Simulation summary

At the HISS level, a vacancy of O in HfSiO4 (I41/amd) (net spin 0 μB at charge 0 and 1 μB at charge -1) (remark: one charge is never the lowest (negative U); the carrier changes its orbital on the way; such barriers missed their lab check, and real ones can be far lower) shows a non-radiative electron-capture barrier by Marcus theory, starting from charge state 0 of 0.02 eV. At the r2SCAN+rVV10 level, a 4-atom Mo cluster on bare Si0.5Ge0.5(100), with buckled dimers (p(2×2)) (remark: this method missed its lab check; reactions weren't searched for, so a lower one may exist) shows an energy of a surface-bond-breaking form relative to the ground-state intact form of -0.63 eV. According to HSE06 on r2SCAN geometries, a Ga atom (neighbours O at 1.87, 1.90, 1.96, 1.96 and 2.02 Å; nearest metal In at 2.95 Å; 4.26 Å from the defect) at interstitial H (charge 0; as H on metal; nearest metals Zn at 1.8 Å, Ga at 2.7 Å, Zn at 2.8 Å, Ga at 3.1 Å and Ga at 3.2 Å) in amorphous InGaZnO4 (cooled at 3 K/ps) (remark: a learned potential made the glass; this method's Ga and In couplings were 30 to 70% too small in two measured radicals; the isotropic part lacks core polarization; this form is never the stable one in HSE06) has an a_iso for ⁶⁹Ga of 6.3 MHz, a ⁶⁹Ga principal hyperfine coupling (smallest in magnitude) of 4.0 MHz, a ⁶⁹Ga HFC tensor principal value of intermediate magnitude of 4.1 MHz and a principal ⁶⁹Ga hyperfine coupling constant of largest magnitude of 10.6 MHz. According to r2SCAN+rVV10, a surface Ru atom (bonded to 9 Ru, and to N of the adsorbate; 0.1 Å above the adsorbate-free surface's top heavy atom; one of 2 alike) beside intact adsorbed Ta(NMe2)5 on bare Ru(0001) (coverage 0.99 per nm²) (remark: at best metastable, as a reacted form is lower) has a Ru-Ru bond length (min) of 2.66 Å, a max. Ru-Ru bond distance of 2.77 Å and a length of the Ru-N bond to the adsorbed species of 2.27 Å. According to optB88-vdW//rev-vdW-DF2, the RuCl(a) → Ru(a) + Cl(a) dissociation step on the Al-terminated RuAl(100) facet (remark: the same calculation in rev-vdW-DF2 missed its lab check) has a forward activation barrier from the adsorbed reactant of 0.53 eV. According to r2SCAN+rVV10, the reaction Si* + F* + HI(g) → SiI* + HF(g) at a top Si atom (originally bonded to 3 O and 1 F) on α-cristobalite SiO2(101) with 4.9 F per nm² (1.63 nm² cell) (remark: not checked against measurements) has a ΔE of ligand uptake of 0.76 eV. At the ωB97M-V/SMD//B3LYP-D4 level, the aqueous cleavage of the Ge-Ge bond of Ge(GeH3)(OH)2-GeH3 (a cluster model of germanium) by F⁻ with NH4⁺ (3 additional explicit water molecules, 1 M preassociated etchant, associative pathway) (remark: this method missed its lab check; the change with temperature is unreliable; ωB97M-V's barriers for Ge and SiGe are far above those from measured etch rates) shows a Δ‡G at 80 °C (greatest increase from the reactants or any preceding local minimum) of 128.3 kJ mol⁻¹ and a per-bond log10 TST rate (rate in s⁻¹) for 1 M preassociated etchant at T = 80 °C of -6.1. At the optB88-vdW//rev-vdW-DF2 level, an adlayer of atomic Ti on Al-terminated Al3Ti(110) (1.4 nm² cell) (remark: not checked against measurements; lies above a mixture of thinner and denser layers in rev-vdW-DF2; the program warned about an electronic state) shows an E_f per adsorbate at 2.9 nm⁻² (average, referenced to bulk Ti) of 0.51 eV, an E_f per adsorbate at 4.3 nm⁻² (average, referenced to bulk Ti) of 0.54 eV, an E_f per adsorbate at 11.4 nm⁻² (average, referenced to bulk Ti) of 0.35 eV, an E_f per adsorbate at 12.9 nm⁻² (average, referenced to bulk Ti) of 0.33 eV and an E_f per adsorbate at 15.7 nm⁻² (average, referenced to bulk Ti) of 0.30 eV. At the transition-state theory on r2SCAN+rVV10 level, the reaction O-H* + PH2(tBu) → O-PH2* + isobutane (PH2(tBu) = (tert-butyl)phosphine) on amorphous Al2O3 with 7.2 OH per nm² (1.11 nm² cell, gas at 10 Pa) (remark: this method missed its lab check on sticking probabilities; one patch of a glass that a learned potential made; other bonds change too; the slab has a lower form; with estimated vibrations) shows a log10 of net reaction events per site per second at 150 °C, disregarding competing reactions of -24.1, a log10 of net reaction events per site per second at 250 °C, disregarding competing reactions of -19.5, a log10 of net reaction events per site per second at 350 °C, disregarding competing reactions of -16.3 and a log10 of net reaction events per site per second at 450 °C, disregarding competing reactions of -14.0. At the transition-state theory on rev-vdW-DF2//r2SCAN+rVV10 level, the reaction Mo(PhEt)2 → C16H19Mo* + H* (by C-H scission; Mo(PhEt)2 = bis(ethylbenzene)molybdenum) at a full inhibitor layer of ethanol (bound by EtOH → C2H5O* + ½ H2; 5.9 per nm²) on bare Mo(110) (1.54 nm² cell, gas at 10 Pa) (remark: not checked against measurements; an unconfirmed saddle; assumes that the H is carried off; with estimated vibrations) shows a log10 of net reaction events per site per second at 150 °C, disregarding competing reactions of -9.8, a log10 of net reaction events per site per second at 250 °C, disregarding competing reactions of -8.4 and a log10 of net reaction events per site per second at 350 °C, disregarding competing reactions of -7.4. At the transition-state theory on HSE06-D3(BJ)//r2SCAN+rVV10 level, the reaction O-H* + HfCp2Cl2 → O-Hf(C5H5)Cl2* + CpH (with further changes of bonds; HfCp2Cl2 = dichlorobis(cyclopentadienyl)hafnium) on amorphous TiO2 with 4.1 OH per nm² (1.46 nm² cell, gas at 10 Pa) (remark: r2SCAN+rVV10 missed its lab check on sticking probabilities; one patch of a glass that a learned potential made; other bonds change too; with estimated vibrations) shows a log10 of net reaction events per site per second at 150 °C, disregarding competing reactions of 3.5, a log10 of net reaction events per site per second at 250 °C, disregarding competing reactions of 4.0, a log10 of net reaction events per site per second at 350 °C, disregarding competing reactions of 3.7 and a log10 of net reaction events per site per second at 450 °C, disregarding competing reactions of 3.1. According to r2SCAN on HSE06 geometries, a N-on-Al antisite defect in wurtzite AlN (charge +1, spin 1/2, about Cs symmetry, nucleus: Al with 4 N at 1.86 to 2.09 Å, 3.09 Å from the atom with the most spin, mean of 2 alike) has an aluminum-27 nuclear quadrupole coupling eQV_zz/h of 10.4 MHz and a net spin within the atom's Voronoi cell of 0.005 electrons.